DFT results

[HSE06 (partly with r²SCAN force constants) + T-matrix and Boltzmann transport] diamond-cubic Ge (Fd-3m), interstitial Cu, charge +1, no free-carrier scattering, 1e20 defects/cm³ (remark: the same calculation in r2SCAN missed its lab check on dopants that give free carriers; rough, as an atom is too loosely held to be harmonic; rough, as it relaxed to another structure than r2SCAN's; that move may be an artifact of one k-point): mean phonon-defect scattering rate at 0.5 THz (force-constant perturbation only) = 0.022 ns⁻¹, mean phonon-defect scattering rate at 1 THz (force-constant perturbation only) = 0.49 ns⁻¹, mean phonon-defect scattering rate at 1.5 THz (force-constant perturbation only) = 7.3 ns⁻¹, mean phonon-defect scattering rate at 2 THz (force-constant perturbation only) = 71 ns⁻¹, mean phonon-defect scattering rate at 3 THz (force-constant perturbation only) = 16 ns⁻¹, mean phonon-defect scattering rate at 4 THz (force-constant perturbation only) = 25 ns⁻¹
[HSE06 (partly with r²SCAN force constants) + T-matrix and Boltzmann transport] 4H-SiC (P63mc), Na on Si's site, 4H polytype, quasi-cubic (k) Si site, charge -3, no free-carrier scattering, 1e20 defects/cm³ (remark: the same calculation in r2SCAN missed its lab check on dopants that give free carriers; the defect's scattering is probably a little low; from a small supercell, whose images affect the defect strongly): mean phonon-defect scattering rate at 2 THz (force-constant perturbation only) = 0.26 ns⁻¹, mean phonon-defect scattering rate at 3 THz (force-constant perturbation only) = 1.5 ns⁻¹, mean phonon-defect scattering rate at 4 THz (force-constant perturbation only) = 7.3 ns⁻¹, mean phonon-defect scattering rate at 6 THz (force-constant perturbation only) = 310 ns⁻¹, mean phonon-defect scattering rate at 8 THz (force-constant perturbation only) = 100 ns⁻¹, mean phonon-defect scattering rate at 12 THz (force-constant perturbation only) = 110 ns⁻¹
[r²SCAN + T-matrix and Boltzmann transport] diamond cubic elemental silicon (Fd-3m, No. 227), Te_Si, charge +2, no free-carrier scattering, 1e20 defects/cm³ (remark: this method missed its lab check on dopants that give free carriers): mean phonon-defect scattering rate at 1 THz (force-constant perturbation only) = 0.016 ns⁻¹, mean phonon-defect scattering rate at 1.5 THz (force-constant perturbation only) = 0.096 ns⁻¹, mean phonon-defect scattering rate at 2 THz (force-constant perturbation only) = 0.37 ns⁻¹, mean phonon-defect scattering rate at 3 THz (force-constant perturbation only) = 4.0 ns⁻¹, mean phonon-defect scattering rate at 4 THz (force-constant perturbation only) = 36 ns⁻¹, mean phonon-defect scattering rate at 6 THz (force-constant perturbation only) = 22 ns⁻¹
[PBEsol (partly with r²SCAN force constants) + T-matrix and Boltzmann transport] IGZO (R3m, No. 160), Hf_Ga, ordered model, charge +1, no free-carrier scattering, 1e20 defects/cm³ (remark: the same calculation in r2SCAN missed its lab check on dopants that give free carriers; the defect's scattering is probably a little low; the real, disordered material conducts heat much less well): mean phonon-defect scattering rate at 0.5 THz (force-constant perturbation only) = 0.0046 ns⁻¹, mean phonon-defect scattering rate at 1 THz (force-constant perturbation only) = 0.070 ns⁻¹, mean phonon-defect scattering rate at 1.5 THz (force-constant perturbation only) = 0.35 ns⁻¹, mean phonon-defect scattering rate at 2 THz (force-constant perturbation only) = 1.3 ns⁻¹, mean phonon-defect scattering rate at 3 THz (force-constant perturbation only) = 25 ns⁻¹, mean phonon-defect scattering rate at 4 THz (force-constant perturbation only) = 33 ns⁻¹
[r²SCAN + T-matrix and Boltzmann transport] wurtzite gallium mononitride (P63mc, No. 186), O_i, charge -2, no free-carrier scattering, 1e20 defects/cm³ (remark: this method missed its lab check on dopants that give free carriers; the defect's scattering is probably a little low): mean phonon-defect scattering rate at 1 THz (force-constant perturbation only) = 0.26 ns⁻¹, mean phonon-defect scattering rate at 1.5 THz (force-constant perturbation only) = 1.4 ns⁻¹, mean phonon-defect scattering rate at 2 THz (force-constant perturbation only) = 4.9 ns⁻¹, mean phonon-defect scattering rate at 3 THz (force-constant perturbation only) = 43 ns⁻¹, mean phonon-defect scattering rate at 4 THz (force-constant perturbation only) = 89 ns⁻¹, mean phonon-defect scattering rate at 6 THz (force-constant perturbation only) = 76 ns⁻¹
[r²SCAN + T-matrix and Boltzmann transport] ZB indium monophosphide, Ge_In, charge +1, no free-carrier scattering, 1e20 defects/cm³ (remark: this method missed its lab check on dopants that give free carriers; the defect's scattering is probably a little low): mean phonon-defect scattering rate at 0.5 THz (force-constant perturbation only) = 0.010 ns⁻¹, mean phonon-defect scattering rate at 1 THz (force-constant perturbation only) = 0.24 ns⁻¹, mean phonon-defect scattering rate at 1.5 THz (force-constant perturbation only) = 3.8 ns⁻¹, mean phonon-defect scattering rate at 2 THz (force-constant perturbation only) = 24 ns⁻¹, mean phonon-defect scattering rate at 3 THz (force-constant perturbation only) = 71 ns⁻¹
[PBEsol (partly with r²SCAN force constants) + T-matrix and Boltzmann transport] B4 zinc monoxide, F_O, charge +1, no free-carrier scattering, 1e20 defects/cm³ (remark: the same calculation in r2SCAN missed its lab check on dopants that give free carriers; the defect's scattering is probably a little low; the longest shear waves are probably too slow): mean phonon-defect scattering rate at 0.5 THz (force-constant perturbation only) = 0.0069 ns⁻¹, mean phonon-defect scattering rate at 1 THz (force-constant perturbation only) = 0.10 ns⁻¹
[PBEsol (partly with r²SCAN force constants) + T-matrix and Boltzmann transport] zinc-blende gallium monoarsenide (F-43m, No. 216), C_Ga, charge -1, no free-carrier scattering, 1e20 defects/cm³ (remark: the same calculation in r2SCAN missed its lab check on dopants that give free carriers; the defect's scattering is probably a little low; from a small supercell, whose images affect the defect strongly; the force constants are rough): mean phonon-defect scattering rate at 0.5 THz (force-constant perturbation only) = 0.070 ns⁻¹, mean phonon-defect scattering rate at 1 THz (force-constant perturbation only) = 1.4 ns⁻¹, mean phonon-defect scattering rate at 1.5 THz (force-constant perturbation only) = 13 ns⁻¹, mean phonon-defect scattering rate at 2 THz (force-constant perturbation only) = 30 ns⁻¹, mean phonon-defect scattering rate at 3 THz (force-constant perturbation only) = 20 ns⁻¹, mean phonon-defect scattering rate at 4 THz (force-constant perturbation only) = 21 ns⁻¹
[r²SCAN + T-matrix and Boltzmann transport] c-boron nitride, Zr_B, charge +1, no free-carrier scattering, 1e20 defects/cm³ (remark: this method missed its lab check on dopants that give free carriers; the defect's scattering is probably a little low): mean phonon-defect scattering rate at 3 THz (force-constant perturbation only) = 1.7 ns⁻¹, mean phonon-defect scattering rate at 4 THz (force-constant perturbation only) = 6.5 ns⁻¹, mean phonon-defect scattering rate at 6 THz (force-constant perturbation only) = 64 ns⁻¹, mean phonon-defect scattering rate at 8 THz (force-constant perturbation only) = 450 ns⁻¹, mean phonon-defect scattering rate at 12 THz (force-constant perturbation only) = 210 ns⁻¹, mean phonon-defect scattering rate at 16 THz (force-constant perturbation only) = 140 ns⁻¹
[PBEsol (partly with r²SCAN force constants) + T-matrix and Boltzmann transport] monoclinic gallium sesquioxide, C_O, threefold (two tetrahedral Ga neighbors) O site, charge +4, C relaxed off the site, like an interstitial beside a vacancy, no free-carrier scattering, 1e20 defects/cm³ (remark: the same calculation in r2SCAN missed its lab check on dopants that give free carriers; the defect's scattering is probably a little low; rough, as an atom is too loosely held to be harmonic): mean phonon-defect scattering rate at 1.5 THz (force-constant perturbation only) = 250 ns⁻¹, mean phonon-defect scattering rate at 2 THz (force-constant perturbation only) = 230 ns⁻¹, mean phonon-defect scattering rate at 3 THz (force-constant perturbation only) = 280 ns⁻¹, mean phonon-defect scattering rate at 4 THz (force-constant perturbation only) = 230 ns⁻¹, mean phonon-defect scattering rate at 6 THz (force-constant perturbation only) = 230 ns⁻¹
[HSE06 (partly with r²SCAN force constants) + T-matrix and Boltzmann transport] C (Fd-3m), Ge on C's site, neutral, 1e20 defects/cm³ (remark: the same calculation in r2SCAN missed its lab check): mean phonon-defect scattering rate at 4 THz (force-constant perturbation only) = 0.071 ns⁻¹, mean phonon-defect scattering rate at 6 THz (force-constant perturbation only) = 0.37 ns⁻¹, mean phonon-defect scattering rate at 8 THz (force-constant perturbation only) = 1.3 ns⁻¹, mean phonon-defect scattering rate at 12 THz (force-constant perturbation only) = 9.2 ns⁻¹, mean phonon-defect scattering rate at 16 THz (force-constant perturbation only) = 71 ns⁻¹, mean phonon-defect scattering rate at 24 THz (force-constant perturbation only) = 73 ns⁻¹
[r²SCAN + T-matrix and Boltzmann transport] zinc-blende Ge0.5Si0.5 (F-43m, No. 216), Ru_Si, ordered model, neutral, 1e20 defects/cm³ (remark: this method missed its lab check; the real, disordered material conducts heat much less well): mean phonon-defect scattering rate at 0.5 THz (force-constant perturbation only) = 0.0032 ns⁻¹, mean phonon-defect scattering rate at 1 THz (force-constant perturbation only) = 0.051 ns⁻¹, mean phonon-defect scattering rate at 1.5 THz (force-constant perturbation only) = 0.28 ns⁻¹, mean phonon-defect scattering rate at 2 THz (force-constant perturbation only) = 1.2 ns⁻¹, mean phonon-defect scattering rate at 3 THz (force-constant perturbation only) = 46 ns⁻¹, mean phonon-defect scattering rate at 4 THz (force-constant perturbation only) = 43 ns⁻¹